First-principles data

NbV3Ir4 (space group I4/mmm) / RPA@r2SCAN / enthalpy of formation -0.54 eV atom⁻¹
Bi3SbS8 (space group Cm) / rev-vdW-DF2 / enthalpy of formation -0.40 eV atom⁻¹
Ti3Pd3Ge2Si (space group P-62m) / PET-OMat-S (machine-learned potential) / enthalpy of formation -0.73 eV atom⁻¹
TaRhAl2 (space group P4/mmm) / r2SCAN / enthalpy of formation -0.72 eV atom⁻¹
tetragonal InRh₅Ta₄ (space group #123) / r2SCAN+SOC (remark: doubtful: it includes the strain energy of another functional's geometry) / enthalpy of formation -0.50 eV atom⁻¹
monoclinic Ta₂TiC₂ (space group #15) / vdW-DF2 (remark: doubtful: it includes the strain energy of another functional's geometry) / enthalpy of formation -0.60 eV atom⁻¹
Al2AsN (space group Cm) / SG4 / enthalpy of formation -0.69 eV atom⁻¹
rhombohedral GeS (space group #160) / PBEsol / enthalpy of formation -0.28 eV atom⁻¹ [measured: GeS (Pnma): formation enthalpy -69 kJ/mol (298 K)]
monoclinic SnPd₈Pt₂ (space group #12) / HSE06 (remark: doubtful: it includes the strain energy of another functional's geometry) / enthalpy of formation -0.29 eV atom⁻¹
monoclinic Sn₂Ag₅CuSb₂ (space group #6) / PBEsol / enthalpy of formation 0.05 eV atom⁻¹
tetragonal Ni₂Zr₂GeSb (space group #122) / HSE06 (remark: doubtful: it includes the strain energy of another functional's geometry) / enthalpy of formation -0.83 eV atom⁻¹
hexagonal NbZrHf₂N₄ (space group #187) / HSE06 (remark: doubtful: it includes the strain energy of another functional's geometry) / enthalpy of formation -1.60 eV atom⁻¹